Simulation summary

Si-I was studied in LDA (VWN) (remark: doubtful: it includes the strain energy of another functional's geometry), where its relative energy E_rel (reference: Cmcm structure) equals -99.37 meV per atom. AlFeCo2 (space group #65) was studied in EAM (force field), where its relative energy E_rel (reference: Cmcm structure) equals -1.37 meV per atom. MgTi2O5 (space group Cmc21) was studied in r2SCAN (remark: doubtful: it includes the strain energy of another functional's geometry), where its relative energy E_rel (reference: Cmcm structure) equals 22.93 meV per atom. Within rev-vdW-DF2, SnTe (space group #194) is found to have a relative energy E_rel (reference: Cmcm structure) of 153.6 meV per atom. SnS (space group #194) was studied in WC (remark: doubtful: it includes the strain energy of another functional's geometry), where its relative energy E_rel (reference: Cmcm structure) equals 108.7 meV per atom. Within PBEsol, Ag2S (space group #63) (relaxed from P21/c) (remark: doubtful: it relaxed to a cell whose proportions differ from the given one's by over 8%) is found to have a relative energy E_rel (reference: Cmcm structure) of 0.42 meV per atom. Within PET-OMat-S (machine-learned potential), ZrSi2 (space group #70) is found to have a relative energy E_rel (reference: Cmcm structure) of 94.90 meV per atom. rhombohedral AlLaO3 was studied in PBEsol, where its relative energy E_rel (reference: Cmcm structure) equals -82.20 meV per atom. Within r2SCAN, B2 AgCl is found to have a relative energy E_rel (reference: Cmcm structure) of 93.39 meV per atom. NaOH (space group #57) was studied in PBEsol+D3, where its relative energy E_rel (reference: Cmcm structure) equals -18.79 meV per atom. rock-salt TlI was studied in LDA (remark: doubtful: it includes the strain energy of another functional's geometry), where its relative energy E_rel (reference: Cmcm structure) equals 15.65 meV per atom. Within PBE, PbSrO3 (space group #74) is found to have a relative energy E_rel (reference: Cmcm structure) of -2.31 meV per atom.